Simulation summary

Zr-site Mg neighboring Zr-site Y (Mg_Zr–Y_Zr) in monoclinic zirconia (P21/c) (lowest-energy configuration for each charge state) was studied in hybrid DFT (HSE06) (remark: the pair may not be bound; not checked against measurements), where its lowest eigenvalue of the elastic dipole tensor in charge state -3, with the Fermi level at the VBM (positive for lattice expansion) equals 2.5 eV, its P_2 (principal elastic dipole components ordered P_1 ≤ P_2 ≤ P_3, positive = expansive), q = -3, E_F = E_VBM equals 7.3 eV and its largest principal elastic dipole component, q = -3, Fermi level referenced to and set at the VBM (positive sign for lattice dilation) equals 19.7 eV.
Within RPBE//rev-vdW-DF2, the reaction HCOOH* → HCO* + OH* on Mo(110) precovered with 2.3 (EtCp) per nm² (1.75 nm² cell) (remark: not checked against measurements) is found to have a ΔE of reaction with adsorbates at infinite separation of -0.77 eV.
Within DFT (r2SCAN), Bi-site Na (Na_Bi) in orthorhombic strontium bismuth tantalate (Cmc21) (remark: this charge state isn't settled) is found to have a Q_Bader(Na), q = +3 of 0.90 e, a Q_Bader(Na), q = +1 of 0.91 e and a Q_Bader(Na), q = -2 of 0.90 e.
Within hybrid DFT (HSE06), Os on Ge's site in rutile GeO2 (P42/mnm) (charge +1, spin 3/2, about D2h symmetry, nucleus: Ge with 6 O at 1.84 to 1.91 Å, 2.94 Å from the atom with the most spin, mean of 2 alike) (remark: the ground state is unsure; the isotropic part lacks core polarization) is found to have an isotropic hyperfine coupling A_iso of the ⁷³Ge nucleus of -10.8 MHz and a ⁷³Ge anisotropic hf coupling A_aniso (A∥ = A_iso + 2A_aniso) of -0.41 MHz.
Within HSE06 on r2SCAN geometries, a Zn atom (bonded to 4 O and 1 H; to 4 O without the defect; 1.86 Å from the defect) at interstitial H (charge -1; as H on metal; nearest metals Zn at 1.7 Å, Zn at 1.9 Å, Zn at 2.5 Å, Zn at 2.8 Å and Zn at 3.1 Å) in amorphous In-Ga-Zn oxide (In:Ga:Zn = 2:1:3) (remark: such values missed their lab check; a learned potential made the glass; usually not the lowest form at this charge; includes a lasting rearrangement of the glass) is found to have a C_Q (e²qQ/h) of ⁶⁷Zn of 18.2 MHz.
Within r2SCAN on r2SCAN+rVV10 geometries, an N atom (bonded to 2 C and Hf) of intact adsorbed Hf(NMe2)4 on distorted, bare (100) slab of cubic TaN (coverage 0.65 × 10¹⁴ cm⁻²) (remark: the thin slab distorts; the surface is metastable, as it has a lower form; the hole is probably overscreened in this small cell; a charge-transfer final state, so the main line may lie higher) is found to have a q_Bader(N) with the core hole (hole charge included) of -1.20 e and an adsorbate's uptake of Bader electrons in response to core ionisation (overstates the charge transfer) of 0.66.
the formation of IrH2(CH3)(PF3)3 from IrH(PF3)3 and CH4 by gas-phase oxidative addition was studied in transition-state theory with Eckart tunneling on ωB97M-V//ωB97X-D3(BJ) (remark: this method missed its lab check on rates; may be far slower at low pressure), where its log10(k_∞/cm³ molecule⁻¹ s⁻¹) at 100 °C equals -20.1, its log10(k_∞/cm³ molecule⁻¹ s⁻¹) at 200 °C equals -18.7, its log10(k_∞/cm³ molecule⁻¹ s⁻¹) at 300 °C equals -17.7 and its log10(k_∞/cm³ molecule⁻¹ s⁻¹) at 400 °C equals -17.0.
Nb substituting for Si at an a-type threading edge dislocation (TED) in silicon carbide (SiC) (P63mc) (polytype 4H, 1/3⟨11-20⟩(1-100) slip system, ξ = [0001], minimum-energy core among those found, linear defect density of 1 per 10.1 Å) was studied in DFT (r2SCAN) (remark: this method missed its lab check in Si; may not be converged with the cell's size; a better reconstructed core would probably bind less), where its defect–dislocation interaction energy at E_F = E_g/2 above the VBM, attraction counted as positive, charge 0 at the core and +1 in bulk equals 3.78 eV, its defect–dislocation interaction energy at defect charge q = +1, with attraction counted as positive equals 3.30 eV, its defect–dislocation interaction energy at defect charge q = 0, with attraction counted as positive equals 4.25 eV and its defect–dislocation interaction energy at defect charge q = -1, with attraction counted as positive equals 5.30 eV.
Within ωB97M-V/C-PCM//B3LYP-D4, the aqueous reaction Si(CH3)2(OSiH3)(CH=CH2) + H2O → Si(OH)(CH3)2(CH=CH2) + SiH3(OH) (solutes in molecular (undissociated) form, 1 M in pure water, implicit solvation only) (remark: checked against only a few measurements) is found to have a reaction free energy at 25 °C of 8.5 kJ/mol.
the elementary step O3* → O2* + O* on O-covered Rh(211) with 7.5 preadsorbed O atoms per nm² (periodic surface cell of 1.07 square nanometres) was studied in rev-vdW-DF2 (remark: this method missed its lab check on clean surfaces' barriers; the layer rearranges into a higher form than its reference, and a lower one may exist; any barrier to entering the layer is left out; no saddle, as the path falls straight to the products; the top lies below the separated reactants or products), where its E_max of the proposed path vs. gas-phase reactant equals -2.04 eV.
Within DD-PBE0 on HSE06 geometries, O-site C neighboring Hf-site Sr (C_O–Sr_Hf) in HZO (HfZrO4) (Pc) (polar orthorhombic, layer-by-layer Hf/Zr ordering on (001), defect charge +1, total spin 1/2, O site (nearest neighbors: 2 Hf + 2 Zr, avg. 2.19 Å), defect point group ≈ C1) (remark: this charge is never the stable one) is found to have a net spin magnetization summed over all C sites of 0.56 electrons, a net spin magnetization summed over all Hf sites of 0.06 electrons, a net spin magnetization summed over all O sites of 0.27 electrons, a net spin magnetization summed over all Sr sites of 0.00 electrons and a net spin magnetization summed over all Zr sites of 0.11 electrons.
the reactant complex (RC) of the protolysis Sc(OH)2Cl(g) + H2O(g) → Sc(OH)3(g) + HCl(g) (singlet spin state) was studied in ωB97M-V//ωB97X-D3(BJ) (remark: not checked against measurements), where its relative enthalpy at 298 K (vs. separated reactants) equals -98.8 kJ/mol.
A Zn atom (bonded to 4 O at 1.97 to 2.14 Å) in amorphous In-Zn oxide (In:Zn = 1:3) (defect-free, quenched sample 6) was studied in r2SCAN with semicore states (remark: such values missed their lab check; a learned potential made the glass), where its C_Q (e²qQ/h) of ⁶⁷Zn equals 19.0 MHz.
the aqueous-phase hydrolysis of the In-P linkage by H3O⁺ in the In(OH)2(H2O)-PH2 cluster representing InP (3 additional explicit water molecules, 1 M etchant, hydrolysis) was studied in r2SCAN-D4/SMD//B3LYP-D4 (remark: this method missed its lab check; the change with temperature is unreliable; the metal has fewer neighbors than in many solids, so may react far more easily than its film; the metal may hold too few waters; ωB97M-V's barriers on metals are below measured ones), where its base-10 logarithm of the per-bond Eyring rate in s⁻¹ at 80 °C and an etchant concentration of 1 mol L⁻¹ equals 1.9 and its base-10 logarithm of the per-bond Eyring rate in s⁻¹ at 160 °C and an etchant concentration of 1 mol L⁻¹ equals 4.0.
Within RPBE//r2SCAN+rVV10, the etch step (*Ge)(*Si)(*SiH)GeH + HF(g) → (*Si)(*SiH)GeHF + *GeH (HF breaking the Ge-Ge back bond) on (100)-oriented Si0.5Ge0.5 with a 2×1 surface whose dimer atoms each carry one H (reactive Ge (initial bond lengths to H, Si, Si, Ge of 1.54, 2.40, 2.46, 2.44 Å), scission of the 2.44 Å bond, 1.22 nm² supercell) (remark: not checked against measurements; one random arrangement of the alloy) is found to have an adsorption energy ΔE_ads of the unreacted species (more negative = more strongly bound) of 0.02 eV and a product energy relative to the separated reactants of 0.79 eV.
Within r2SCAN+rVV10, the band of the antisymmetric N-C stretch of CH3 bonded to N (mixed with the rock of CH3 bonded to N; the lower in wavenumber of 2 such; 3 modes per cell) at the reacting site after the step Hf(NMe2)4 → Hf(NMe2)3* + NMe2* on pristine GaN(10-10) (slab model with a cell area of 1.0 nm²) (remark: not checked against measurements; the product may have lower forms) is found to have an IR band intensity per simulation cell (electric field along the surface normal) of 0.2 km/mol.
Within DFT (PBEsol), the band of the Mo-Cl stretch of Cl bonded to Mo (mixed with the skeletal bend at Mo bonded to Cl, two O and S; one mode per cell) at the reacting site after the step S-H* + MoO2Cl2 → S-MoO2Cl* + HCl on Ge(100)-(2×1) with 0.5 ML SH and 0.5 ML H (one of each on every dimer, SH all on one side of the row) (slab model with a cell area of 1.3 nm²) (remark: not checked against measurements; the product may have lower forms; rough, from few k-points) is found to have an integrated IR absorption intensity per cell, summed over both in-plane polarisations of 130 km/mol.
A Ga atom (bonded to 5 O at 1.83 to 2.06 Å) in a-InGaO (In:Ga = 2:1) (pristine, quenched model 6) was studied in LAK on r2SCAN geometries (remark: such values missed their lab check; a learned potential made the glass), where its ⁷¹Ga quadrupolar coupling constant C_Q equals -16.0 MHz.
A Zn atom (neighbours O at 1.97, 1.99, 2.05, 2.09 and 2.43 Å; nearest metal In at 2.91 Å; 3.1 Å from the defect) at an O vacancy (charge +2; the missing O was bonded to 2 In and 1 Zn; nearest metals Zn at 1.5 Å, In at 2.1 Å, Zn at 2.7 Å, In at 2.9 Å and Zn at 3.1 Å) in a-InZnO (In:Zn = 2:1) was studied in HSE06 ΔSCF on r2SCAN geometries (remark: not checked against measurements; a learned potential made the glass; without the cell's charged background, about 0.2 eV higher per unit of positive charge), where its Zn 2p core-level binding energy shift relative to the Zn average in the defect-free film equals -0.21 eV.
diffusive transport of hydrogen along the Σ5[001](310) symmetric tilt GB in tungsten (bcc) was studied in RPBE (remark: the same calculation in r2SCAN missed its lab check), where its energy change on segregation from the lowest-energy site in bulk W (negative if energetically favourable) equals -1.00 eV.
Ca on Ga's site next to Sn on Ga's site in β-Ga2O3 (C2/m) (charge +1, spin 1/2, on the Ga site with 6 O at a mean 2.00 Å and the Ga site with 6 O at a mean 2.00 Å, about C1 symmetry, nucleus: Ga with 6 O at 1.93 to 2.06 Å, 2.06 Å from the atom with the most spin) was studied in r2SCAN on HSE06 geometries (remark: the isotropic part lacks core polarization; in a test radical the isotropic part was over 25% off the all-electron value), where its isotropic hyperfine parameter a(⁶⁹Ga) equals -44.9 MHz and its Ga-69 dipolar hyperfine constant A_dip (A∥ = A_iso + 2A_dip) equals -0.57 MHz.
An O atom (bonded to 2 Ga and 1 Zn; 2.92 Å from the defect) at interstitial H (charge -1; as a hydroxyl; nearest metals Zn at 2.5 Å, Ga at 2.5 Å, Ga at 2.5 Å, Ga at 2.6 Å and Ga at 2.8 Å) in a-GaZnO (Ga:Zn = 5:1) was studied in DFT (r2SCAN) (remark: such values missed their lab check; a learned potential made the glass; metals trap two of the electrons; includes a lasting rearrangement of the glass), where its C_Q (e²qQ/h) of ¹⁷O equals 5.13 MHz and its quadrupole asymmetry parameter η equals 0.33.
Within r2SCAN molecular dynamics, the recoil ejection of Al(OH) from the surface of hydroxylated α-Al2O3(0001), with 5.1 terminal OH and 5.1 bridging OH per nm² (14.98 eV of recoil energy imparted along the outward normal to the entire Al(OH) moiety, attached via 3 Al–O bonds with its Al lying 2.31 Å beneath the topmost atom, 1.37 nm² simulation cell, 0 K, single run) is found to have a peak restoring force on the Al(OH) group of 8.20 eV/Å, a Δz(Al(OH)) at peak force of 1.01 Å, a θ of ejected Al(OH) (from the normal, on clearing the surface) of 17 °, a lateral KE of the ejected Al(OH) as it comes clear of 0.06 eV, a rotation-vibration kinetic energy of the Al(OH) fragment as it breaks free of the surface of 0.14 eV and a kinetic energy E_k of the slab as the Al(OH) comes free of the surface of 2.10 eV.
Within HISS, a B substitutional neighboring a N substitutional (B_Si–N_Si) in silicon (Si) (total spin moment of 0 μB in the 0 charge state and 1 μB in the -1 charge state) is found to have a mass-weighted lattice relaxation ΔQ between the 0 and -1 charge states of 0.78 amu^½ Å and a ΔR_max between charge states 0 and -1 of 0.08 Å.